First-principles data

| Compound | System | Method | Remark | Result |
|---|---|---|---|---|
| H₃PO₄-assisted hydrolysis of the Si–N bond in the silicon oxynitride cluster model Si(OSiH₃)(NH₂)₂-NHSiH₃ in aqueous solution | microsolvated by 3 extra waters, 1 mol/L etchant, associative route | PBE0-D3(BJ)/SMD//B3LYP-D4 | this method missed its lab check | Gibbs free energy change ΔG from the free reactants to the 7th intermediate (adduct) at 25 °C -14.2 kJ mol⁻¹; Gibbs energy of the eighth transition state relative to the separated reactants (Si-N breaks, 25 °C) 6.0 kJ/mol; relative Gibbs energy of the post-reaction complex (25 °C, separated reactants as zero) -75.5 kJ mol⁻¹ |
| aqueous reaction in which the HO₂⁻ anion oxidizes the silicon–tin bond of the SiGeSn model cluster SiF₃-SnH₃ | multistep oxidation in 1 M etchant with 3 extra explicit solvent waters | PBE0-D3(BJ)/SMD//B3LYP-D4 | this method missed its lab check | Gibbs free energy change ΔG from the free reactants to the 7th intermediate (adduct) at 25 °C -53.7 kJ mol⁻¹; Gibbs energy of the eighth transition state relative to the separated reactants (Sn-O forms, Si-Sn breaks and O-O breaks, 25 °C) -29.8 kJ/mol; relative Gibbs energy of the post-reaction complex (25 °C, separated reactants as zero) -499.9 kJ mol⁻¹ |